According to transition-state theory on HSE06-D3(BJ)//r2SCAN+rVV10 with a ωB97M-V cluster correction, the reaction Si-H* + FeCp2 → Si-Fe(C5H5)* + CpH (ligand exchange on a hydrogen-ended surface) on Si(100)-(2×1), with one H on each dimer atom (1.18 nm² cell) (remark: not checked against measurements; a spin crossing wasn't calculated; the products lie above the transition state) has a log₁₀ of the first-order rate constant for reaction from the adsorbed state, in s⁻¹, at 100 °C of -18.2, a log₁₀ of the first-order rate constant for reaction from the adsorbed state, in s⁻¹, at 200 °C of -11.5, a log₁₀ of the first-order rate constant for reaction from the adsorbed state, in s⁻¹, at 300 °C of -7.2 and a log₁₀ of the first-order rate constant for reaction from the adsorbed state, in s⁻¹, at 400 °C of -4.1.
At the transition-state theory on HSE06-D3(BJ)//r2SCAN+rVV10 with a ωB97M-V cluster correction level, the reaction O-SiH3* + tBuOH → O-SiH2(OtBu)* + H2 (co-reactant's ligand exchange; following O-H* + SiH3(NiPr2) → O-SiH3* + HNiPr2; the grafted Si is bonded to one O of the surface) on α-cristobalite SiO2(101) with 4.9 single silanols per nm² (1.63 nm² cell) (remark: r2SCAN+rVV10 missed its lab check on barriers; a higher saddle may lie on the way) shows a log10 of the first-order rate constant in s⁻¹ for barrier crossing from the adsorbed state at 100 °C of -11.0, a log10 of the first-order rate constant in s⁻¹ for barrier crossing from the adsorbed state at 200 °C of -6.3, a log10 of the first-order rate constant in s⁻¹ for barrier crossing from the adsorbed state at 300 °C of -3.3 and a log10 of the first-order rate constant in s⁻¹ for barrier crossing from the adsorbed state at 400 °C of -1.2.
At the transition-state theory on rev-vdW-DF2//r2SCAN+rVV10 level, the reaction O-H* + SiH3Cl → O-SiH3* + HCl (first ligand exchange) on (-111) surface of monoclinic HfO2, hydroxylated with 2.3 terminal and 2.3 bridging OH per nm² (periodic cell with a 1.31 nm² cross section) (remark: r2SCAN+rVV10 missed its lab check on barriers; a higher saddle may lie on the way; a lower path may exist; other bonds change too) shows a log10 of the first-order rate constant in s⁻¹ for barrier crossing from the adsorbed state at 400 °C of 5.4.
According to transition-state theory on rev-vdW-DF2//r2SCAN+rVV10, the ligand transfer F* + TiBr4 → Br* + TiFBr3, which hands Br to a top Zn atom (originally bonded to 4 F and 1 O) on fluorinated wurtzite ZnO(10-10), with 11.9 F per nm² (1.34 nm² cell) (remark: r2SCAN+rVV10 missed its lab check on barriers; a higher saddle may lie on the way; a ligand has nearly transferred in the adsorbed state; a lower path may exist; the barrier may be largely the molecule's release from another site; the surface is metastable, as it has a lower form) has a log10 of the first-order rate constant in s⁻¹ for reaction of the adsorbed reactant at 150 °C of 8.6, a log10 of the first-order rate constant in s⁻¹ for reaction of the adsorbed reactant at 250 °C of 9.6 and a log10 of the first-order rate constant in s⁻¹ for reaction of the adsorbed reactant at 350 °C of 10.3.
According to transition-state theory on RPBE//r2SCAN+rVV10, the etch step *WCl2 + *Cl → WCl3(g) (the W is an adatom, and takes Cl from the terrace) on W(110) at a terrace loading of 0.9 Cl/nm² (lateral cell area of 1.13 nm²) (remark: not checked against measurements; a higher saddle may lie on the way; the products lie above the transition state) has a log10(k/s⁻¹) for barrier crossing at 25 °C of -7.2, a log10(k/s⁻¹) for barrier crossing at 250 °C of 1.6 and a log10(k/s⁻¹) for barrier crossing at 600 °C of 6.2.
According to transition-state theory on r2SCAN+rVV10, the ligand transfer F* + AlH(CH3)2 → H* + AlF(CH3)2, which hands H to a top Al atom (originally bonded to 6 F) on alpha-AlF3 (01-12), 6-fold coordinated site (lateral cell area of 1.92 nm²) (remark: this method missed its lab check on barriers; a higher saddle may lie on the way; a lower path may exist; the products lie above the transition state) has a log10(k/s⁻¹) from the start of the reaction path at 150 °C of 0.7, a log10(k/s⁻¹) from the start of the reaction path at 250 °C of 3.1 and a log10(k/s⁻¹) from the start of the reaction path at 350 °C of 4.8.
At the transition-state theory on HSE06-D3(BJ)//r2SCAN+rVV10 with a CCSD(T) cluster correction level, the etch step (*N)2(*NH)Sn(NH2) + HCl(g) → (*N)2(*NH)SnCl + NH3(g) (HCl replacing NH2; Sn in place of the reacting Si atom) on β-Si3N4(0001) with 6.0 × 10¹⁴ NH2/cm² and 6.0 × 10¹⁴ NH/cm² (periodic slab with a lateral area of 1.50 nm²) (remark: r2SCAN+rVV10 missed its lab check on barriers; a higher saddle may lie on the way; the saddle covers only a later part of the step) shows a base-10 logarithm of the rate constant k (s⁻¹) for crossing the activation barrier from the initial state of the reaction path at 25 °C of 8.4, a base-10 logarithm of the rate constant k (s⁻¹) for crossing the activation barrier from the initial state of the reaction path at 250 °C of 10.4 and a base-10 logarithm of the rate constant k (s⁻¹) for crossing the activation barrier from the initial state of the reaction path at 600 °C of 11.6.
According to transition-state theory on HSE06-D3(BJ)//r2SCAN+rVV10, the reaction Co(CO)3(NO) → Co(CO)2(NO)* + CO (neutral ligand's displacement) on hydroxyl-covered α-Al2O3(0001) surface bearing 15.3 bridging OH groups nm⁻² (1.37 nm² slab cell) (remark: not checked against measurements; its electronic state is in doubt) has a log₁₀ of the first-order rate constant for reaction from the adsorbed state, in s⁻¹, at 300 °C of 2.5 and a log₁₀ of the first-order rate constant for reaction from the adsorbed state, in s⁻¹, at 400 °C of 4.1.